Computed values

crystal  case  functional  remark  result
W_3 cluster on graphene  non-reacted adsorption configuration  r²SCAN+rVV10  this method missed its lab check  energy of the heaped or upright form less the flat-lying form -0.07 eV
amorphous Ru₅₀Zr₅₀ with one Ru atom replaced by Hf  mean of the per-site values  PBEsol on r²SCAN geometries  not checked against measurements; a learned potential made the glass; only 2 sites gave a value; sites were chosen for an easy hop of the host's atom  barrier to hop into a neighbouring Ru vacancy 0.86 eV
tetragonal germanium(IV) oxide  Tc atom occupying a Ge lattice site, most stable geometry for each charge state  DD-r²SCAN  not checked against measurements  relaxation volume (charge +2, Fermi level at the valence band top) 5.0 Å³; relaxation volume (charge +2, Fermi level at the conduction band bottom) 21.7 Å³
Si3N4 on the polar faces of Al0.25Ga0.75N  N atom (bonded to 2 Si at 1.74 to 1.75 Å and 1 Al at 1.90 Å; 0.0 Å from the defect's centre; 1.1 Å into the amorphous Si3N4 from the interface at the metal face (0001) of Al0.25Ga0.75N) at an N dangling bond (backed by two Si and one Al) (charge -1; 1.1 Å into the amorphous Si3N4 from the interface at the metal face (0001) of Al0.25Ga0.75N) in a stack  PBEsol ΔSCF on HSE06 geometries  atoms' shifts narrowly missed their lab check; one small model of the interface  core-level N 1s binding-energy shift (relative to the same atom without the defect) -2.44 eV; initial-state part of the N 1s shift (relative to the same atom without the defect) -2.19 eV; final-state (screening) part of the N 1s shift (relative to the same atom without the defect) -0.25 eV
In-Ga-Zn oxide (amorphous, 2:3:1 metal atomic ratio)  Zn atom (bonded to 4 O; 3.26 Å from the defect) at an O vacancy holding one H (charge +1; as H on metal; the missing O was bonded to 2 Ga and 1 Zn; nearest metals Ga at 1.7 Å, Ga at 1.7 Å, Zn at 2.6 Å, Ga at 3.5 Å and Zn at 3.5 Å)  LAK on r²SCAN geometries  such values missed their lab check; a learned potential made the glass; includes a lasting rearrangement of the glass; the sign means little, as η is near 1  quadrupole coupling C_Q of ⁶⁷Zn 30.0 MHz
a-SiO₂ with 1.4 free OH/nm²  reaction Si(hfac)2* + Hhfac(g) → Si(hfac)3* + H* (on O) at a top Si atom (originally bonded to 4 O), A = 1.45 nm² per surface cell  r²SCAN+rVV10  not checked against measurements; a state is an ion pair, not a neutral adsorbed molecule; a state may be metastable; another Si also takes a fifth neighbour, which the equation doesn't show; crowded by its periodic images; one patch of a glass that a learned potential made; the site is in a strained three-membered ring; the surface is metastable, as it has a lower form  reaction energy of the ligand's uptake -0.81 eV
rupture of the Si–N bond between SiF₂ and NH in ring SiF₂NH(SiH₂NH) (cluster model of silicon nitride) by H2O in water  in neat water with 3 additional explicit waters, associative route  ωB97M-V/SMD//B3LYP-D4  this method missed its lab check  Gibbs energy of the product complex relative to the separated reactants (25 °C) -119.3 kJ/mol
a-In-Ga-O (cation ratio In:Ga = 1:2)  O atom (neighbours Ga at 1.85 Å (which has 5 O), Ga at 1.85 Å (4 O), Ga at 1.98 Å (5 O)), undefected host, quenched structure no. 2, broadening width 1 eV, energies corrected to reproduce the experimental peak in ZnO  r²SCAN with half a core hole  not checked against measurements; a learned potential made the glass  peak cross-section of the O K-edge absorption (1st of 3 peaks) 1.25 Mb; peak cross-section of the O K-edge absorption (2nd of 3 peaks) 0.95 Mb; peak cross-section of the O K-edge absorption (3rd of 3 peaks) 0.39 Mb
diamond cubic elemental silicon  Ga at a substitutional site complexed with S at a substitutional site, net magnetization 0 μB (q = +1), 1 μB (q = 0)  HSE06  such values missed their lab check  emission width at 0 K (electron capture at charge +1) 0.06 eV; emission width at 0 K (hole capture at charge 0) 0.07 eV
amorphous In-Zn oxide (In:Zn = 5:1)  O atom (bonded to 2 In and 2 Zn; 3.59 Å from the defect) at an O vacancy (charge 0; the missing O was bonded to 2 In and 1 Zn; nearest metals In at 1.2 Å, In at 2.1 Å, Zn at 2.2 Å, Zn at 3.1 Å and In at 3.4 Å)  r2SCAN  not checked against measurements; a learned potential made the glass; with the core hole its sign may differ  initial-state O 1s binding-energy shift (relative to its element's mean in the defect-free film) 0.19 eV; initial-state O 1s binding-energy shift (relative to the same atom without the defect) 0.09 eV
gas-phase dissociative electron attachment e⁻ + Zr(vinyl)(NMe2)3 → Zr(NMe2)3⁻ + C2H3  -  ωB97M-V//ωB97X-D3(BJ)  not checked against measurements  thermochemical threshold energy at 0 K 3.53 eV
reaction MoO(PhEt)* → MoO* + PhEt* on Mo(321)  PhEt: ethylbenzene  harmonic transition-state theory on r²SCAN+rVV10//rev-vdW-DF2  the same calculation in rev-vdW-DF2 missed its lab check on barriers; an adsorbate's ring lies on the surface, and has nearly left its metal  log10 of the forward rate constant in s⁻¹ (200 °C) 3.4; log10 of the forward rate constant in s⁻¹ (300 °C) 5.0; log10 of the forward rate constant in s⁻¹ (400 °C) 6.2